Calculated properties

1. ScCu2GaO4 [C2/m]: PBEsol (remark: doubtful) orientationally averaged effective hole mass (harmonic average) 4.073 m0